Calculated properties

Bi2Te2Se (R-3m), under -1% of biaxial strain in the (0001) plane (on the ordered crystal's own axes) by LDA (VWN) -> calculated energy of the lowest unoccupied state relative to the highest occupied state 0.031 eV
Ge3Si (C2/m), under +0.8% of biaxial strain in the (100) plane ({111} on the underlying cubic axes) by GFN1-xTB (tight binding) -> calculated energy of the lowest unoccupied state relative to the highest occupied state 0.023 eV
CdZrSb2 (P3m1, no. 156), Cu incorporated on the Cd sublattice (Cu(Cd)), 16.7% Cu doping by GGA-PBEsol -> calculated energy of the lowest unoccupied state relative to the highest occupied state 0.000 eV
Si2GeSn (P-4m2, no. 115), (001) biaxial strain, ε_∥ = +2.4% by r²SCAN+rVV10 -> calculated energy of the lowest unoccupied state relative to the highest occupied state 0.198 eV
Ga3PAs2 (P3m1), neutral As vacancy (site 1 of 4), 36-atom cell by HSE (remark: doubtful: the step to a band edge, which was taken from another method's bands, may not hold here) -> calculated energy of the lowest unoccupied state relative to the highest occupied state 0.000 eV
InGa3Se2S2 (P3m1, no. 156), Ge incorporated on the Ga sublattice (Ge(Ga)) (next to 1 Ga and 3 S), 16.7% Ge doping by r²SCAN+rVV10 -> calculated energy of the lowest unoccupied state relative to the highest occupied state 0.000 eV
InGaSb2 (P3m1, no. 156), Te incorporated on the Sb sublattice (Te(Sb)) (next to 3 Ga and 1 In), 25% Te doping by PBEsol+D3(BJ) -> calculated energy of the lowest unoccupied state relative to the highest occupied state 0.000 eV
Sn2GeSeTe2 (P3m1, no. 156), Bi incorporated on the Te sublattice (Bi(Te)) (6-fold site), 25% Bi doping by rSCAN -> calculated energy of the lowest unoccupied state relative to the highest occupied state 0.000 eV
InGa5As5Sb (P3m1, no. 156) by r²SCAN -> calculated energy of the lowest unoccupied state relative to the highest occupied state 0.000 eV
Mo4S5Te3 (P3m1, no. 156), neutral missing S atom (v(S)) (site 4 of 5), 36-atom supercell by r²SCAN -> calculated energy of the lowest unoccupied state relative to the highest occupied state 0.000 eV
ruthenium monosilicide (P2_12_12_1, no. 19), Ga incorporated on the Si sublattice (Ga(Si)), biaxial ε_∥ = +1.5% on (001), doping level 1/16 by GGA-PBE -> calculated energy of the lowest unoccupied state relative to the highest occupied state 0.000 eV
Al4P3As (R3m, no. 160), neutral Al-on-P antisite defect (Al(P)) (site 1 of 3), 32-atom supercell by GGA-PBE -> calculated energy of the lowest unoccupied state relative to the highest occupied state 0.000 eV
Al6PAs5 (Pm), neutral As-on-Al antisite (site 5 of 6), 24-atom cell by MS2 -> calculated energy of the lowest unoccupied state relative to the highest occupied state 0.000 eV
TiSiC2 (R3m, no. 160), neutral missing Ti atom (v(Ti)), 28-atom supercell by GGA-PBEsol -> calculated energy of the lowest unoccupied state relative to the highest occupied state 0.000 eV
CuAlCr4S8 (I-4m2, no. 119), neutral Cu-on-S antisite defect (Cu(S)) (next to 1 Al and 3 Cr), 28-atom supercell by GGA-PBEsol (remark: doubtful: the moment doesn't fit the electron count, so bands are partly filled on this k-mesh) -> calculated energy of the lowest unoccupied state relative to the highest occupied state 0.000 eV
zinc-blende ZnS (F-43m), Cu substituting for Zn, 25% Cu by GGA-PBEsol -> calculated energy of the lowest unoccupied state relative to the highest occupied state 0.000 eV